formula, space group, lab value, theory, result
cubic Gd₃AlB (gadolinium aluminum boride), "Pm3̄m, no. 221", -, PBE, density 6.592 g/cm³; mean distance to the nearest neighbour 2.731 Å; lattice constant a 5.044 Å; mean distance from the B site to its 6 nearest neighbours 2.522 Å
ZrSiC2, P3m1, -, PBEsol, density 4.516 g/cm³; mean distance to the nearest neighbour 1.951 Å; lattice constant a 3.365 Å; lattice constant c 5.375 Å; mean distance from the Zr site to its 4 nearest neighbours 2.132 Å
tetragonal AlAsO₄, "I4̄, no. 82", "AlAsO4 (trigonal, P3121): density 3.25 g/cm³ (298 K)", PBEsol, density 2.776 g/cm³; mean distance to the nearest neighbour 1.706 Å; lattice constant a 5.122 Å; lattice constant c 7.566 Å; mean distance from the As site to its 4 nearest neighbours 1.696 Å
monoclinic ordered SnS₀.₅Te₀.₅, "Pm, no. 6", -, PBE, density 5.440 g/cm³; mean distance to the nearest neighbour 2.738 Å; lattice constant a 4.620 Å; lattice constant b 4.304 Å; lattice constant c 6.462 Å; β of the conventional cell 109.4 °
Ta4Cr2N3, C2/m, -, PBEsol, density 13.44 g/cm³; mean distance to the nearest neighbour 2.049 Å; lattice constant a 5.036 Å; lattice constant b 8.958 Å; lattice constant c 4.778 Å; β of the conventional cell 94.32 °
rhombohedral TiAlO₃ (titanium aluminum oxide), "R3c, no. 161", -, PBEsol, density 4.304 g/cm³; mean distance to the nearest neighbour 1.899 Å; lattice constant a 4.962 Å; lattice constant c 13.34 Å; mean distance from the Al site to its 6 nearest neighbours 1.933 Å
Hg2SSe, R-3m, -, PBE, density 9.224 g/cm³; mean distance to the nearest neighbour 2.828 Å; lattice constant a 4.018 Å; lattice constant c 19.78 Å; mean distance from the Hg site to its 6 nearest neighbours 2.846 Å
monoclinic intermetallic Pt₃Zn₃Ga₂, "Pm, no. 6", -, PBE, density 12.56 g/cm³; mean distance to the nearest neighbour 2.612 Å; lattice constant a 5.142 Å; lattice constant b 4.336 Å; lattice constant c 5.479 Å; β of the conventional cell 94.98 °
trigonal ZrSi₂C₂Sn, "P3m1, no. 156", -, PBEsol, density 5.162 g/cm³; mean distance to the nearest neighbour 2.043 Å; lattice constant a 3.215 Å; lattice constant c 10.43 Å; mean distance from the Zr site to its 3 nearest neighbours 2.775 Å
rocksalt YS, "Fm3̄m, no. 225", "density 4.95 g/cm³ (cubic, theoretical density), a = 5.47 Å (NaCl type, at 1:1 composition, vacancies on both sublattices)", PBEsol, density 4.953 g/cm³; mean distance to the nearest neighbour 2.727 Å; lattice constant a 5.454 Å; mean distance from the S site to its 6 nearest neighbours 2.727 Å
trigonal PtZnSb₂ (platinum zinc antimonide), "P3̄m1, no. 164", -, LDA, density 10.04 g/cm³; mean distance to the nearest neighbour 2.654 Å; lattice constant a 4.351 Å; lattice constant c 5.087 Å; mean distance from the Sb site to its 6 nearest neighbours 2.817 Å
cubic perovskite BaSnO₃, -, "density 7.24 g/cm³ (cubic, 298 K), a = 4.112 Å (cubic perovskite)", PBE, density 6.939 g/cm³; mean distance to the nearest neighbour 2.260 Å; lattice constant a 4.175 Å; mean distance from the Sn site to its 6 nearest neighbours 2.087 Å